DFT results

1. calcium difluoride (Fm-3m, cubic), complex formed by Y on the Ca site and a F vacancy, charge 0: DFT (r2SCAN) (remark: such values missed their lab check, which had only other elements) F 1s binding-energy shift from the defect-free crystal in the initial-state approximation (average of 3 atoms 2.3 Å from the defect center) 0.36 eV, Ca 2p binding-energy shift from the defect-free crystal in the initial-state approximation (average of 3 atoms 2.9 Å from the defect center) -0.28 eV, F 1s binding-energy shift from the defect-free crystal in the initial-state approximation (average of 3 atoms 2.9 Å from the defect center) 0.39 eV, F 1s binding-energy shift from the defect-free crystal in the initial-state approximation (average of 3 atoms 3.5 Å from the defect center) -0.11 eV, initial-state shift in F 1s core-electron binding energy (ΔCEBE) from its perfect-crystal value, for a single atom 3.6 Å from the defect center 0.12 eV, F 1s binding-energy shift from the defect-free crystal in the initial-state approximation (average of 2 atoms 4.0 Å from the defect center) -0.02 eV